Within PBE, SnZrHf2O8 [P1, no. 1] (remark: doubtful: it includes the strain energy of another functional's geometry) is found to have a formation energy per atom of -2.96 eV atom⁻¹.
The N_O defect (next to 1 Hf and 1 Ti) in HfGeTi2O8 [P3, no. 143] (4.17% N doping) was studied in HSE06 (remark: doubtful), where its computed largest eigenvalue gap in the neighborhood of the Fermi level equals 2.277 eV.
A 2D slab of α-PbO (number of layers: 1) was studied in vdW-DF-C09, where its CBM depth below vacuum equals 1.78 eV.
Within r2SCAN, a neutral Sn vacancy in K2SnO3 [Pnma] (24-atom cell) is found to have a cell spin magnetic moment of 2 μB and a largest local spin magnetic moment μ_spin of 0.416 μB.